r2SCAN+rVV10 gives wurtzite ZnS with Mg on 4.17% of the cation sites (stress-free, one quasi-random Zn46Mg2S48 cell) a mean Z*⊥(Zn), perpendicular to c of 1.92 e, a Z*33(Zn), mean, with axis 3 along c of 2.01 e, a mean Z*⊥(Mg), perpendicular to c of 1.93 e, a Z*33(Mg), mean, with axis 3 along c of 2.05 e, a mean Z*⊥(S), perpendicular to c of -1.92 e and a Z*33(S), mean, with axis 3 along c of -2.02 e.

rev-vdW-DF2 predicts that an ordered monolayer of the silanetriol C12H28O3Si (O-H* + R-Si(OH)3 → O-Si(OH)2R* + H2O, R = dodecyl) on hydroxylated (-111) surface of monoclinic ZrO2, with 4.5 bridging OH per square nanometre (4.51 molecules per nm², 2 per cell) (remark: this kind of calculation missed its lab check; such changes were mostly too negative; the silanes aren't cross-linked; includes a rearrangement of the surface) has a work function shift ΔΦ on coating (vacuum-level step, excluding band bending) of 0.74 eV.

ωB97M-V//ωB97X-D3(BJ) predicts that gaseous Te(NH2)(OtBu) (name: amido(tert-butoxo)tellurium) has a Te 5p AO contribution to the ionized MO (vertical ionization) of 88 %, an O 2p AO contribution to the ionized MO (vertical ionization) of 6 % and an RMS radius of the vertically ionized orbital of 1.7 angstrom.

r2SCAN gives Mg on Hf's site next to interstitial H in monoclinic HfO2 (P21/c) (net spin 1 μB at charge -2 and 0 μB at charge -3, in a metastable form at charge -2) (remark: one charge is never the lowest (negative U); the pair isn't bound at some charges; one vibration describes it poorly; from an extrapolated curve; such values missed their lab check) a HR factor, q = -3, starting at the q = -2 geometry of 61.

PBEsol gives the band of the C-C stretch of CH2 bonded to C and Si (mixed with the rock of CH3 bonded to C; the higher in wavenumber of 2 such; one mode per cell) at the reacting site after the step O-H* + Si(nPr)Cl3 → O-Si(nPr)Cl2* + HCl on hydroxylated α-Al2O3(0001) surface with 15.3 bridging OH groups per nm² (1.4 nm² cell) (remark: not checked against measurements; the product may have lower forms) an out-of-plane IR intensity per cell of 0.7 km/mol.

PBEsol gives the ledge along [1-12] on the (110)-oriented surface of Ir (Fm-3m) (unreconstructed, one layer high, from the vicinal (11 9 -1) surface with terraces 11.1 Å wide) (remark: rough, as it depends on the slab's thickness; such dipoles came out smaller than the few measured ones) a step dipole moment per repeat unit (positive when it reduces the work function) of -0.018 D.

r2SCAN gives a Ga atom (bonded to 5 O; 3.45 Å from the defect) at interstitial H (charge -1; as H on metal; nearest metals Ga at 1.5 Å, Ga at 2.6 Å, Ga at 2.7 Å, In at 2.8 Å and Ga at 3.1 Å) in amorphous In-Ga mixed oxide with a molar In-to-Ga ratio of 1:5 (remark: such values missed their lab check; a learned potential made the glass; usually not the lowest form at this charge; includes a lasting rearrangement of the glass; the sign means little, as η is near 1) a ⁷¹Ga C_Q of 16.6 MHz and an electric-field-gradient (EFG) asymmetry η of 0.91.

r2SCAN gives a suspended (0001)-oriented film, 1.08 nm in thickness, of Os (P6_3/mmc) (5 atomic layers, with 7.7 H atoms/nm² adsorbed in an ordered layer on the top face, 300 K, current along [11-20], by projection on atomic spheres) a ballistic conductance projected onto the H adsorbate, normalized to the total of 0.2 %, a layer-resolved ballistic conductance fraction (layer 1 from the top) of 24.5 %, a layer-resolved ballistic conductance fraction (layer 2 from the top) of 16.5 %, a layer-resolved ballistic conductance fraction (layer 3 from the top) of 16.2 %, a layer-resolved ballistic conductance fraction (layer 4 from the top) of 17.3 % and a layer-resolved ballistic conductance fraction (layer 5 from the top) of 25.4 %.

harmonic transition-state theory on RPBE//rev-vdW-DF2 predicts that SiIOCH(CH2N(CH3)2)(CH3)* → dmap* + SiI* over NiSi(010), Ni/Si termination, axes b < a < c (dmap: 1-dimethylamino-2-propoxide) (remark: the saddle has no imaginary mode on a rigid slab) has a 200 °C forward rate constant, log10(k/s⁻¹) of 10.0, a 300 °C forward rate constant, log10(k/s⁻¹) of 10.3, a 400 °C forward rate constant, log10(k/s⁻¹) of 10.6 and a base-10 logarithm of the per-site reverse rate constant in s⁻¹ at 300 °C and unit coverages of 5.7.

transition-state theory on r2SCAN+rVV10 gives the reaction Si-O + H2O → Si-OH + H-O of one molecule with one Si-O bond in TiSi2O6 in non-crystalline form (at one 1.64 Å bond picked for a low product, with the attacked Si bonded to 4 O, and the leaving O to 1 Si and 1 Ti at an angle of 140° to the bond) (remark: not checked against measurements; a learned potential made the glass; other bonds change too; may be several orders of magnitude too high; the search is unsure in glasses with a metal; includes the molecule's move from another atom, where it may react more easily; no tunnelling or back reaction) a log10 of the first-order rate constant in s⁻¹ at 25 °C for a molecule adjacent to the bond of -5.9.

r2SCAN+rVV10 predicts that one Sn atom on a free-standing octahedral (1T) TiS2 monolayer missing one S atom from its upper face (at its deepest site) has a h above the central plane of the sheet of -3.02 angstrom, a Bader charge on the Sn atom of 1.14 e and a distance of closest approach between Sn and S atoms of 2.57 angstrom.

ωB97M-V//ωB97X-D3(BJ) gives gaseous Ag(dmae) (name: (2-dimethylaminoethoxo)silver) (remark: the ion is at best metastable) an E(cation, optimized) − E(cation, neutral geometry) of -0.28 eV.

r2SCAN gives the recoil ejection of Ge from the surface of Ge(111), with one H on each top Ge atom (kick along the outward normal to the Ge atom, which has 4 Ge-Ge bonds to the surface and lies 2.34 Å below the highest atom, 1.25 nm² cell at 0 K) (remark: this method missed its lab check on differences between elements' cohesive energies) an energy to remove a neutral Ge atom to infinity without relaxation of 7.73 eV.

optB86b-vdW on r2SCAN geometries gives a Ti atom occupying a W lattice site in WC (P-6m2) (rich limits set by the pure elements or spontaneous vacancies, ignoring other compounds) (remark: not checked against measurements; may not be converged with the cell's size) a solution energy of Ti under W-rich conditions, relative to bulk Ti of 0.07 eV and a solution energy of Ti under C-rich conditions, relative to bulk Ti of -0.42 eV.

r2SCAN predicts that an In atom (neighbours O at 2.20, 2.22, 2.29, 2.31 and 2.38 Å; H at 1.90 Å; nearest metal Ga at 3.31 Å; 1.9 Å from the defect) at an O vacancy holding one H (charge +1; as H on metal; the missing O was bonded to 4 In; nearest metals In at 2.2 Å, In at 2.2 Å, In at 2.4 Å, In at 2.6 Å and In at 3.6 Å) in amorphous In-Ga mixed oxide with a molar In-to-Ga ratio of 2:1 (remark: not checked against measurements; a learned potential made the glass; without the cell's charged background, about 0.2 eV higher per unit of positive charge; with the core hole its sign may differ) has an In 1s binding energy shift in the initial-state approximation, relative to the In mean in the pristine film of 0.84 eV and an In 1s BE shift (initial state only, same atom, defective minus pristine) of 0.21 eV.

r2SCAN+rVV10 predicts that an N atom (bonded to 2 C and Hf, and to Si of the surface) of intact adsorbed Hf(NMe2)4 on amorphous Si3N4 slab with 4.3 F/nm² and 4.3 NH/nm² on its surface (coverage 0.86 per nm²) (remark: one small patch, and a learned potential made the glass; the surface is metastable, as it has a lower form) has a bond length d(N-C) of 1.48 angstrom, a bond length d(N-Hf) of 2.31 angstrom, a distance from adsorbate N to the bonded surface Si atom of 1.96 angstrom and a height relative to the topmost heavy atom of the surface before adsorption of 0.3 angstrom.

dielectric-dependent range-separated hybrid r2SCAN predicts that Cr adatom defect on a suspended 1T-SnS2 monolayer (remark: at one charge the adatom has sunk in, nearly as a split interstitial; such values missed their lab check) has a transition level ε(+2/+1) measured from the VBM of 0.92 eV, a transition level ε(+2/+1) measured down from the CBM of 2.66 eV and an ε(+2/+1) vs. vacuum of -7.10 eV.

DD-r2SCAN predicts that a S atom occupying an O lattice site in beta-Ga2O3 (on the O site with 3 Ga neighbours at a mean 1.91 Å, net spin 1 μB at charge +1 and 0 μB at charge 0) (remark: one charge is never the lowest (negative U); such values missed their lab check) has a photoluminescence linewidth at 0 K for recombination of a conduction-band electron with the defect in charge state +1 of 0.51 eV.

LC-ωPBE-D3(BJ)/SMD//B3LYP-D4 gives the cleavage of the Si–O bond by HF in water for the Si(OH)2F-OSiH3 cluster model of SiO2 (1 further explicit water, etchant at 1 mol/L, associative path) (remark: this method missed its lab check; in ωB97M-V/SMD it lies below a neighboring minimum, so is no barrier from that side) a free energy of the third transition state (Si-O bond breaking) with respect to the isolated reactants at 25 °C of 39.8 kJ/mol.

ωB97M-V/SMD//B3LYP-D4 gives the aqueous wet-etch step in which water, with help from H3PO4, breaks the Si-O bond of the low-k OSG model Si(CH3)2(OH)-OH (3 further explicit waters, etchant at 1 mol/L, direct path with no adduct) (remark: this method missed its lab check) a gas-phase electronic contribution to the activation free energy at 25 °C of 7.8 kJ/mol, an implicit solvation term in ΔG‡ (25 °C) of 16.2 kJ/mol, a ZPE contribution to ΔG‡ at 25 °C of 8.5 kJ/mol, a finite-temperature enthalpy correction to the Gibbs free energy barrier (without ZPVE) at 25 °C of 1.0 kJ/mol and an entropy correction (-TΔS) to the Gibbs activation energy at 25 °C of 49.9 kJ/mol.

r2SCAN molecular dynamics predicts that one impact of a neutral 75 eV Ar atom on bare (0001) face of Ru (incident along the normal, aimed at a point 0.1 Å from the highest Ru atom, on a line that passes 0.10 Å from Ru at the top and 1.48 Å from Ru 2.0 Å below the top, slab at 0 K, depths below the host's highest atom, negative above it) (remark: one trajectory, not a mean) has a depth coordinate of the projectile at time 22.7 fs of -1.27 angstrom, a depth coordinate of the projectile at time 29.4 fs of -1.85 angstrom, a depth coordinate of the projectile at time 36.4 fs of -2.48 angstrom, a depth coordinate of the projectile at time 43.3 fs of -3.10 angstrom and a depth coordinate of the projectile at time 50.2 fs of -3.72 angstrom.

transition-state theory on HSE06-D3(BJ)//r2SCAN+rVV10 predicts that the reaction Si-H* + Al(OiPr)3 → Si-Al(OiPr)2* + iPrOH (ligand exchange on a hydrogen-ended surface) on H/Si(100)-(2×1) with one H at each end of every dimer (1.18 nm² cell) (remark: not checked against measurements; crowded by its periodic images; the products lie above the transition state) has a log10 of the first-order rate constant in s⁻¹ for barrier crossing from the adsorbed state at 100 °C of 1.9, a log10 of the first-order rate constant in s⁻¹ for barrier crossing from the adsorbed state at 200 °C of 4.2, a log10 of the first-order rate constant in s⁻¹ for barrier crossing from the adsorbed state at 300 °C of 5.8 and a log10 of the first-order rate constant in s⁻¹ for barrier crossing from the adsorbed state at 400 °C of 6.9.

PBEsol at r2SCAN's lattice gives a defect pair of a N-site vacancy and a C atom occupying a N lattice site in AlN (charge +1, Cs symmetry, local vibrational mode: the only one, mainly a stretch of Al-C) (remark: may lie within the host's longitudinal optical band) a wave number within the harmonic approximation of 891 cm-1.

r2SCAN with semicore states predicts that an O atom (bonded to 2 Ga and 1 Zn at 1.83 to 1.95 Å) (the higher in coupling of 2 such) in amorphous Ga-Zn mixed oxide with a molar Ga-to-Zn ratio of 5:1 (defect-free, quenched sample 8) (remark: such values missed their lab check; a learned potential made the glass) has a ¹⁷O C_Q of 5.35 MHz.

ωB97X-D3(BJ) gives Zn(C2H5)2 + H2O2 → Zn(C2H5)(OOH) + C2H6 (gas-phase protonolysis) a d(Zn–O) of the new bond in the first product of 1.82 angstrom, a Mayer bond order (MBO) of the newly formed Zn–O bond in the first product of 0.88, a Hirshfeld partial charge on the Zn atom of the first product of 0.55 e, a length of the new hydrogen–carbon bond in the second reaction product of 1.10 angstrom and a Mayer bond order of the new H-C bond in the second product of 0.98.

ωB97X-D3(BJ) predicts that the prereaction complex for gas-phase formation of RhCl3(CO)2 from RhCl(CO)2 and Cl2 by oxidative addition (OA) (singlet) has a length of the chlorine–chlorine bond that breaks during the reaction of 2.00 angstrom, a Mayer index for the Cl–Cl bond that undergoes scission of 1.05, a Rh–Cl bond length (shorter bond formed by the reaction) of 2.41 angstrom, a MBO of the shorter Rh–Cl bond formed by the reaction of 0.36, a Rh–Cl distance for the longer bond formed in the reaction of 3.67 angstrom and a rhodium–chlorine Mayer bond order for the longer bond formed during the reaction of 0.00.

ωB97M-V/SMD//B3LYP-D4 gives the second intermediate in the aqueous cleavage of the Si-O bond of Si-OH at a corner of the cage Si4O6, whose other corners bear H (a cluster model of SiO2) by HF2⁻ (3 further explicit waters, etchant at 1 mol/L, associative path; at this point: adduct) a Si(central)–O(leaving) Wiberg index of 0.40 and an IAO charge q(O) of the leaving atom of -0.70 e.

transition-state theory with Eckart tunneling on ωB97M-V//ωB97X-D3(BJ) gives the gas-phase protolysis TiHCpCl2 + H2 → TiH2CpCl + HCl (remark: this method missed its lab check on rates) a decadic logarithm of the fraction of reactive collisions in the infinite-pressure limit at 100 °C of -25.7, a decadic logarithm of the fraction of reactive collisions in the infinite-pressure limit at 200 °C of -20.9, a decadic logarithm of the fraction of reactive collisions in the infinite-pressure limit at 300 °C of -17.7 and a decadic logarithm of the fraction of reactive collisions in the infinite-pressure limit at 400 °C of -15.5.

r2SCAN gives interstitial He in Ta (P4_2/mnm) (another low site, He next to 4 Ta, 1.83 Å from the nearest ideal Ta site) (remark: rough, from a coarse k-mesh) a relaxation volume of 5.2 Å^3.

r2SCAN predicts that one B atom captured by the Ni monovacancy in Ni2Si (Pnma) (the lowest of the inequivalent Ni sites, B next to 8 Ni, one Si atom moved from its own site to a site of Ni) (remark: rough, from a coarse k-mesh) has a relaxation volume of -2.5 Å^3.

HSE06 predicts that interstitial Pt in wurtzite GaN (P63mc) (charge +1, spin 1/2, about C1 symmetry, nucleus: Ga with 4 N at 1.92 to 1.98 Å and 1 Pt at 2.65 Å, 2.65 Å from the atom with the most spin) (remark: the isotropic part lacks core polarization) has a ⁶⁹Ga principal hyperfine coupling constant (smallest in magnitude) of -20.6 MHz, a middle principal value of A(⁶⁹Ga) by magnitude of -21.7 MHz and a ⁶⁹Ga principal hyperfine coupling constant (largest in magnitude) of -22.7 MHz.

PBEsol predicts that an isolated Ir atom adsorbed on graphene at +1.5% biaxial strain (remark: the same calculation in r2SCAN+rVV10 missed its lab check on metal adatoms) has an atomic adsorption energy with respect to the isolated atom (negative means binding) of -2.071 eV.